First-principles data

Crystal, Space group, Case, Method, Work function φ [eV]
(010) In3Mg2 surface, Cmmm, -, r2SCAN+rVV10, 4.3
(0001) CN2U2 surface, P-3m1, -, DFT (r2SCAN), 4.0
Nb7C6, R-3, (02-21) surface, DFT-PBEsol, 3.4
CaYSi2Te6, P312, (11-26) surface, r2SCAN+rVV10, 5.8